DFT results

DFT-HSE06 predicts that arsenic on a lattice site (As_Bi) in rhombohedral bismuth (1 in 32) (remark: doubtful) has an average DOS within approximately ±0.4 eV of the Fermi level of 0.110 states/eV per atom.
DFT-r2SCAN gives trigonal Al2 Nb1 O9 Sr3 (#164) an average DOS within approximately ±0.4 eV of the Fermi level of 0.342 states/eV per atom.
DFT-PBEsol predicts that a niobium dopant on a titanium site (Nb_Ti) (3-fold site) in ε-titanium monoxide (1 in 18) (remark: doubtful: the average over energy may be far from the value at the Fermi level itself, and can even change the other way) has an average DOS within approximately ±0.4 eV of the Fermi level of 0.412 states/eV per atom.
DFT-HSE06 predicts that a neutral He interstitial in YRhAl5 (P4/mmm) (56-atom cell) (remark: doubtful) has an average DOS within approximately ±0.4 eV of the Fermi level of 0.198 states/eV per atom.
DFT-r2SCAN gives a neutral aluminum-on-yttrium antisite (Al_Y) (next to 2 Al and 5 Ga) in orthorhombic ordered YGa₀.₇₅Al₀.₂₅ (#25) (32-atom cell) an average DOS within approximately ±0.4 eV of the Fermi level of 0.661 states/eV per atom.
rev-vdW-DF2 gives trigonal ordered Zr₀.₅Ti₁.₅CS (#156) an average DOS within approximately ±0.4 eV of the Fermi level of 0.301 states/eV per atom.
r2SCAN+SOC gives hexagonal Ag2 Ba1 Sn3 (#191) an average DOS within approximately ±0.4 eV of the Fermi level of 0.371 states/eV per atom.
DFT-r2SCAN gives a neutral titanium monovacancy (V_Ti) in triclinic Nb3 Ta1 Ti1 (#2) (30-atom cell) an average DOS within approximately ±0.4 eV of the Fermi level of 1.334 states/eV per atom.